DFT results

compound	space group	system	functional	remark	result
BaZrAg$_2$Sb$_4$	P4mm, #99	-	DFT-LDA	-	density of states within about 0.2 eV of the Fermi energy 0.371 states/eV per atom
hcp titanium	-	+1% (0001) biaxial strain	r2SCAN meta-GGA	-	density of states within about 0.2 eV of the Fermi energy 0.908 states/eV per atom; ⟨v$_F$⟩ 3.180 10⁵ m/s; E(ε) − E(0) 1.678 meV per atom; mean in-plane normal stress in the tension-positive convention 2.127 GPa
PdAu$_2$Cu	P3m1, #156	under 8 GPa pressure	GGA-PBE	-	density of states within about 0.2 eV of the Fermi energy 0.414 states/eV per atom
iridium	Im$\bar{3}$m, #229	-	DFT-LDA	-	density of states within about 0.2 eV of the Fermi energy 2.506 states/eV per atom; ⟨v$_F$⟩ 2.881 10⁵ m/s; maximum site-projected spin moment 0.002 Bohr magnetons
IrAuAg$_2$	Pmm2, #25	-	LAK	-	density of states within about 0.2 eV of the Fermi energy 0.697 states/eV per atom
ordered Hf$_{0.5}$Ti$_{0.5}$GeSi	F222, #22	-2% uniaxial strain parallel to [100]	GGA-PBEsol	-	density of states within about 0.2 eV of the Fermi energy 0.351 states/eV per atom; uniaxial stress (tension positive) -5.273 GPa
TiTaCu$_6$	Pmm2, #25	[100], [001] shear strain component = +1.2%	GGA-PBEsol	-	density of states within about 0.2 eV of the Fermi energy 0.480 states/eV per atom; E(ε) − E(0) 0.257 meV per atom; shear stress component 0.529 GPa
YNbTe$_2$	P$\bar{3}$m1, #164	-	GGA-PBEsol	-	density of states within about 0.2 eV of the Fermi energy 0.521 states/eV per atom; ⟨v$_F$⟩ 2.940 10⁵ m/s
ZrMoN$_2$	P$\bar{3}$m1, #164	-	PBEsol+SOC	-	density of states within about 0.2 eV of the Fermi energy 0.305 states/eV per atom; ⟨v$_F$⟩ 3.538 10⁵ m/s
B3 hafnium(III) nitride	-	-	GGA-PBE	-	density of states within about 0.2 eV of the Fermi energy 0.314 states/eV per atom
CeCu2SiGe	I4mm, No. 107	under biaxial strain of -1.6% in the (100) plane	GGA-PBEsol	doubtful	density of states within about 0.2 eV of the Fermi energy 0.969 states/eV per atom; E(ε) − E(0) 6.188 meV per atom
Au$_2$In	P6$_3$/mmc, #194	-	GGA-PBE	-	density of states within about 0.2 eV of the Fermi energy 0.236 states/eV per atom